{"compound": "unpassivated Cu(110) surface", "system": "reaction MoCl5 → MoCl4* + Cl* (dissociative adsorption), 1.08 nm² surface cell", "method": "rev-vdW-DF2//r2SCAN+rVV10", "remark": "r2SCAN+rVV10 missed its lab check on barriers", "activation barrier (from the adsorbed state) [eV]": 0.21, "transition-state energy (relative to the separated reactants) [eV]": -3.62, "reverse barrier [eV]": 0.60}